Formula & Space group & Functional & Remark & Result & experiment \\
\hline
monoclinic Cu3Si2Te2O13 & P2/m & r²SCAN+D4 & the magnetic order is undecided & largest site-resolved magnetic moment 0.69 Bohr magnetons; Js 0.00 T; energy gain of the FM state over the most stable alternative spin configuration -10 meV per magnetic atom & - \\
triclinic V4O7 & P-1 & r²SCAN+U & - & formation enthalpy -2.5 eV per atom & formation enthalpy -2663.6 kJ/mol (298 K) \\